Calculated properties

formula; system; theory; remark; result
non-crystalline SiO2 with 4.1 OH groups per square nanometre and Mo(=NtBu)2(NMe2) grafted onto O by dimethylamine elimination between Mo(=NtBu)2(NMe2)2 and a surface O-H group; reaction Mo(NtBu)2(NMe2)* + H2 → MoH(NtBu)(NHtBu)(NMe2)*, in-plane cell area 1.45 nm²; ωB97M-V//r²SCAN+rVV10; "not checked against measurements; one patch of a glass that a learned potential made; the slab has a lower form"; "activation barrier from the adsorbed state 1.69 eV; apparent barrier (transition state vs. separated reactants) 1.60 eV; ΔE_rxn (separated reactants → adsorbed products, surface annealed) 0.24 eV"
H-terminated Si(001)-(2×1); "reaction SiH4(g) + H* → SiH3* + H2(g) (exchange with a surface group; the molecule's Si atom gives one of its own H atoms to the leaving group, and takes the surface's) at a surface Si atom, in-plane supercell area 2.36 nm²"; ωB97M-V//r²SCAN+rVV10 with a CCSD(T) cluster correction; not checked against measurements; "activation energy from the adsorbed state 2.63 eV; apparent activation energy (TS relative to the separated reactants) 2.37 eV; reverse activation energy from the adsorbed products 2.55 eV; maximum uphill energy along the full pathway through desorption, from any state to any later one 2.63 eV"